Calculated properties

We ran r²SCAN on Rh2As (Fm-3m) and found that its centre of the filled Rh d states is -2.62 eV.
When Ta₂MoRh (Fm3̄m) is calculated with r²SCAN, the centre of the filled Rh d states is -3.90 eV.
We ran r²SCAN on RhAsTe (P2₁3) and found that its centre of the filled Rh d states is -2.67 eV.